{"compound": "Ru2GeSi", "space_group": "P21", "system": "(001) surface, 9.5 Å film", "method": "DFT (PBEsol)", "average nearest-neighbor distance [Å]": 2.398, "vertical distance between the film's topmost and bottommost nuclei [Å]": 8.603, "minimum nearest-neighbour distance [Å]": 2.323}
{"compound": "tetragonal Pd₄Se(001)", "space_group": "P4̄2₁c, no. 114", "system": "11.3 Å film", "method": "DFT (PBEsol)", "work function [eV]": 4.81}
{"compound": "orthorhombic Ta₃Hf₅Si₈", "space_group": "Pmm2, no. 25", "method": "DFT (PBE)", "density of states within about 0.4 eV of the Fermi energy [states/eV per atom]": 0.493}
{"compound": "trigonal InGaAlSb₃(112̄0)", "space_group": "P3m1, no. 156", "system": "6.7 Å film", "method": "DFT (PBEsol)", "E_vac − E_CBM [eV]": 4.72}
{"compound": "RhCd2", "space_group": "P4/mmm", "system": "neutral Cd-on-Rh antisite, under -0.8% of biaxial strain in the (001) plane, 24-atom cell", "method": "DFT (PBEsol)", "average outward movement of the atoms coordinating the defect site [Å]": 0.051, "largest displacement of a host atom [Å]": 0.072}
{"compound": "orthorhombic Pd₂SiGe", "space_group": "Pmc2₁, no. 26", "system": "C atom occupying a Si lattice site, 1 in 8", "method": "DFT (PBE)", "density of states within about 0.4 eV of the Fermi energy [states/eV per atom]": 0.287}
{"compound": "Al7GaTe3Se3S2", "space_group": "Pm", "method": "PBE+D3(BJ)", "E_f [eV per atom]": -0.54}
{"compound": "Ta3Al3C5", "space_group": "Cm", "method": "DFT (PBEsol)", "volume per atom [Å³ per atom]": 11.2}